Calculated properties

Ti$_{3}$HfY$_{4}$O$_{14}$ in No. 166
functional: SevenNet-0+D3(BJ) (machine-learned potential)
cell volume per atom: 12.1 Å³/atom

Y8CoAg2 in C2/m
functional: r2SCAN meta-GGA
cell volume per atom: 26.8 Å³/atom